r2SCAN predicts that FeNi₆Pt₂ in C2/m, no. 12 has a total magnetic moment per atom of 0.90 Bohr magnetons per atom.
r2SCAN predicts that NiHf₂S₄ in Fd3̄m, no. 227 has an E_f of -1.47 eV/atom.
r2SCAN gives CaY₂Rh₃ in P4/mmm, no. 123 a R at λ = 450 nm of 34 %, a R at λ = 550 nm of 47 %, a R at λ = 633 nm of 55 % and a R at λ = 650 nm of 58 %.
HSE06 gives PaFeCoH₆ in P6̄m2, no. 187 a computed band gap of 0.00 eV.
r2SCAN gives Ba₂Sr₂Y₂Cu₆O₁₃ in Fmm2, no. 42 an effective mass of electrons of 1.50 mₑ.
r²SCAN+rVV10 predicts that C₄H₁₂AlN in P2₁/c, no. 14 has an elastic shear modulus of 4.3 GPa, a Young's modulus E of 10.9 GPa, a Poisson coefficient of 0.29, a volumetric mass density of 1.06 g/cc, a bulk modulus B of 8.3 GPa and a universal anisotropy factor AU of 2.3.
r²SCAN+U+rVV10 gives Fe₂SbCl₈ in C2/m, no. 12 an effective mass of electrons of 4.30 mₑ.
r2SCAN gives Ta₆MnRu in I4/mmm, no. 139 an abs. cross section per particle volume (small sphere in water, 400–700 nm) of 11 μm²/μm³ and an abs. cross section per particle volume (small sphere in water, 700–1350 nm) of 4.4 μm²/μm³.
r²SCAN+U shifted to the HSE06 gap gives (NH₄)₂NaVF₆ in C2/m, no. 12 a threshold energy for direct absorption of 1 per micrometer of 7.30 eV, a computed onset–gap separation (E_onset − E_gap) of 3.70 eV, a threshold energy for direct absorption of 10 per micrometer of 7.62 eV, a direct absorption coefficient at 589 nm of 0.00 per μm and a photovoltaic efficiency limit of a 0.5 μm film from direct optical transitions of 0.0 %.
r2SCAN predicts that Pd₉Ga₂Sn in P4/mmm, no. 123 has a mean imaginary part of the interband dielectric function from 800 to 2500 nm of 28.
r2SCAN predicts that K2Cu2ThS4 in C2/m has an electron effective mass along [001] of 0.68 mₑ, an effective mass of electrons along the crystallographic b axis of 0.72 mₑ and an effective electron mass along a* of 20 mₑ.
r2SCAN predicts that LuYO₂(O₂) in Cm, no. 8 has an elastic constant C11 of 254 GPa, an elastic constant C12 of 150 GPa, an elastic constant C13 of 112 GPa, an elastic constant C22 of 241 GPa, an elastic constant C23 of 123 GPa and an elastic constant C33 of 230 GPa.
r2SCAN predicts that Sc₂MgMnC in P4/mmm, no. 123 has a ρλ product along the least favorable axis of 25.9 ×10⁻¹⁶ Ω m².
r2SCAN gives Pt₆CuAl₅ in Immm, no. 71 a density of electronic states at εF of 0.26 per eV per atom.
r²SCAN+rVV10 gives Ba2Cu3AgSb4 in P-4m2 a density of electronic states at εF of 0.33 per eV per atom.
r2SCAN gives TiRhIrCu in Pmmm, no. 47 a volume of 13.6 Å³ per atom.